First-principles data

crystal, functional, result
"I4̄2d AgAlS₂(110) with an I4̄2d MgGeP₂(110) overlayer, lattice match 3", r2SCAN+rVV10, ideal work of adhesion 0.96 J/m²; shortest interatomic distance across the interface 2.14 Å; dipole at the interface -0.19 eV
Fm3̄m HfO₂(110) with a P6₃/mmc Ti(0001) overlayer, r2SCAN+rVV10, shortest interatomic distance across the interface 1.94 Å; interfacial dipole energy 2.82 eV